Ta (Im-3m) was studied in revPBE, where its elastic tensor component C$_{44}$ equals 80.74 GPa. In the lab, Ta (Im-3m) shows a C44 of 82.55 GPa (cubic, single crystal, 298 K).

Within PET-OMat-S+D3(BJ) (machine-learned potential), trigonal ordered TlGaS$_{0.5}$Se$_{1.5}$ (P3m1, No. 156) is found to have an elastic tensor component C$_{44}$ of 10.43 GPa.